## Au<sub>2</sub>Nb (P6/mmm), W atom occupying a Nb lattice site, substitution level 1/9
OFR2 results
remark: doubtful: it includes the strain energy of another functional's geometry
substitution energy: 1.98 eV

## HfMo<sub>2</sub>O<sub>8</sub>, neutral missing O atom (2-fold site) in a sheet, cell size N<sub>atoms</sub> = 33
WC results
ionization potential: 6.38 eV

## MoNbS<sub>8</sub>Sn<sub>2</sub> (Pmm2), Ga atom occupying a Sn lattice site (site 2 of 2), substitution level 1/4
SevenNet-0 (machine-learned potential) results
remark: doubtful: it includes the strain energy of another functional's geometry
substitution energy: 0.00 eV

## AuBiAs (P213), (001) surface, 13.1 Å film
BEEF-vdW results
remark: doubtful: it includes the strain energy of another functional's geometry
surface energy: 0.39 J/m²